Q: What does LAK on r2SCAN geometries give for an O atom (bonded to 2 In and 2 Zn; 2.65 Å from the defect) at interstitial H (charge -1; as a hydroxyl; nearest metals In at 2.6 Å, Zn at 2.6 Å, Ga at 2.7 Å, In at 2.7 Å and In at 2.7 Å) in amorphous InGaZnO4 (remark: such values missed their lab check; a learned potential made the glass; metals trap two of the electrons, and in HSE06 such forms are almost never as stable as charge +1)?
A: The quadrupole coupling C_Q of ¹⁷O is -2.84 MHz.